First-principles data

## SnSi5C6 [P3m1, trigonal]
DFT (PBEsol) results
elastic tensor component C13: 61.31 GPa
elastic tensor component C33: 502.5 GPa
elastic tensor component C44: 127.4 GPa
ν (Hill average): 0.193
theoretical Vickers hardness (Hv, empirical model): 23.54 GPa
isotropic aggregate VP: 10.01 km/s

## Nb2Mo3 [R-3m, rhombohedral], at 6 GPa
r2SCAN+D3(BJ) results
volume: 15.9 A^3/atom

## Co3Si [Pm-3m]
AM05 results
net magnetic moment μ: 0.26 μB/atom

## Sc2MgSi2 [P4/mbm, tetragonal]
MACE-MPA-0 (machine-learned potential) results
volume: 18.7 A^3/atom

## Sc3PdO [I4/mcm, tetragonal]
HSE06 hybrid DFT results
average DOS within approximately ±0.2 eV of the Fermi level: 0.579 states/eV per atom

## MgAuGa [F-43m]
r2SCAN meta-GGA results
ΔHf: -0.43 eV per atom

## RbK2Ag3Sb2 [R-3m]
r2SCAN meta-GGA results
average high-frequency dielectric constant: 7.538
mean long-wavelength refractive index: 2.746

## Fe8Co2GaSn [I4/mmm, tetragonal]
PET-OMat-S (machine-learned potential) results
ΔHf: 0.03 eV per atom

## ScIn2GaN4 [C2/m], +1.5% biaxial strain in the (010) plane
DFT (PBEsol) results
volume: 11.7 A^3/atom

## hafnium trisulphide (HfS3) [P2_1/m, monoclinic], +4.5% uniaxial strain along [010]
HSE06+D3 results
maximum first-shell bond length around hafnium: 2.685 Å
average transverse strain: -1.077 %

## MgZnSe2 [P-4m2], +2.25% biaxial strain in the (001) plane
r2SCAN meta-GGA results
total energy per atom referenced to zero strain: 4.547 meV atom⁻¹
mean in-plane stress σ∥ (positive = tensile): 1.345 GPa

## Au2Al2SSe3 [C2, monoclinic]
r2SCAN meta-GGA results
incompressibility: 32 GPa

## Ti2PdSb3 [P-4m2], on the lattice of Hf2PdSb3
MACE-MPA-0 (machine-learned potential) results
remark: without LO-TO splitting
highest-frequency Γ mode without LO–TO splitting: 167 1/cm

## InSn3 [I4/mmm, tetragonal]
HSE06 hybrid DFT results
mean carrier speed at the Fermi energy: 13.36 10⁵ m/s

## Sn3Si2 [Imm2, orthorhombic], +0.5% uniaxial strain along [010]
r2SCAN meta-GGA results
a-axis length: 4.300 Å
lattice parameter b: 4.349 Å
unit-cell edge length c: 30.70 Å
mass per unit volume: 4.769 g/cm³
average nearest-neighbor distance ⟨dNN⟩: 2.607 Å
minimum first-shell distance around Si: 2.477 Å

## Cd5HgZn2Se8 [P3m1, trigonal]
PET-OMAD-S (machine-learned potential) results
ΔHf: -0.53 eV per atom

## Zn5Ag [P4/mmm], on the lattice of Au5Ag
r2SCAN meta-GGA results
average DOS within approximately ±0.2 eV of the Fermi level: 0.328 states/eV per atom
Drude ħω_p (rms average over x, y and z): 9.739 eV
in-plane Drude plasma frequency: 10.04 eV
c-axis Drude plasma frequency: 9.112 eV
product of resistivity and electron mean free path, averaged over directions: 7.557 10⁻¹⁶ Ω m²
ab-plane ρ × λ: 7.102 10⁻¹⁶ Ω m²

## GaB2N2Sb [P3m1]
LAK results
average DOS within approximately ±0.4 eV of the Fermi level: 0.139 states/eV per atom

## TiNbVW [F-43m], -1.5% biaxial strain in the (001) plane
WC results
average DOS within approximately ±0.2 eV of the Fermi level: 1.648 states/eV per atom
mean carrier speed at the Fermi energy: 3.846 10⁵ m/s

## Al3P2Sb [I-4m2, tetragonal]
SCAN0 results
calculated smallest direct gap: 2.710 eV

## In2AlP2As [P-3m1], on the lattice of In2AlP2Sb
PBEsol+D3 results
calculated band gap Eg: 0.00 eV

## Si3Ni2 [Immm, orthorhombic], on the lattice of Al3Ni2
DFT (PBEsol) results
lowest zone-center optical phonon frequency (negative if imaginary): 65.12 1/cm

## MgZrP2 [R-3m, rhombohedral]
PET-OMAD-S (machine-learned potential) results
remark: without LO-TO splitting
highest-frequency Γ mode without LO–TO splitting: 318 1/cm

## InHfF5 [Imm2, orthorhombic]
vdW-DF results
hole effective mass (harmonic mean over directions): 1.284 m_e

## Al2SnTe [I-42d, tetragonal]
DFT (PBEsol) results
elastic tensor component C33: 67.90 GPa
elastic tensor component C44: 29.23 GPa
ν (Hill average): 0.282
isotropic aggregate VP: 4.285 km/s
vt (polycrystal): 2.361 km/s
Debye temperature derived from elastic moduli: 252.1 K

## GeTiN2O [I4mm, tetragonal]
r2SCAN meta-GGA results
ΔHf: -1.20 eV per atom

## SiF4 [I-43m], at 6 GPa
PET-OMat-S+D3(BJ) (machine-learned potential) results
remark: without LO-TO splitting
highest-frequency Γ mode without LO–TO splitting: 950 1/cm

## In3GaSe3S [Cm, monoclinic]
PET-MAD-S 1.6+D3(BJ) (machine-learned potential) results
remark: without LO-TO splitting
highest-frequency Γ mode without LO–TO splitting: 291 1/cm

## BaCaMg [I4mm]
r2SCAN meta-GGA results
mass per unit volume: 2.642 g/cm³
average nearest-neighbor distance ⟨dNN⟩: 3.550 Å
a-axis length: 4.183 Å
unit-cell edge length c: 14.49 Å
⟨dNN⟩ (Mg site, 12-fold coordination): 3.801 Å

## MgMo2Pt3 [P4/mmm, tetragonal]
SevenNet-l3i5 (machine-learned potential) results
ΔHf: -0.44 eV per atom

## Y3GaAl2N6 [P3m1, trigonal]
GW (G₀W₀@PBEsol) results
calculated smallest direct gap: 3.182 eV

## Ga4NP2Sb [P3m1, trigonal]
DFT (PBEsol) results
volume: 19.7 A^3/atom